Simulation summary

r²SCAN + a Boltzmann size-effect model run on magnesium palladium phosphide (MgPd5P) (P4/mmm, no. 123), orientation-averaged, single crystal, diffuse surface scattering (p = 0) (remark: not checked against measurements; its bulk resistivity comes from a calculation that missed its lab check) finished: film resistivity ρ at t = 5 nm, T = 295 K = 30.0 μΩ-cm, film resistivity ρ at t = 10 nm, T = 295 K = 21.1 μΩ-cm, film resistivity ρ at t = 20 nm, T = 295 K = 16.2 μΩ-cm, film resistivity ρ at t = 50 nm, T = 295 K = 13.1 μΩ-cm